DFT results

## CaAuP in P6$_3$/mmc, hexagonal
r²SCAN+rVV10 results
energy of formation: -1.0 eV/atom

## SrRhIr in Imma, orthorhombic
r2SCAN results
energy of formation: -0.3 eV/atom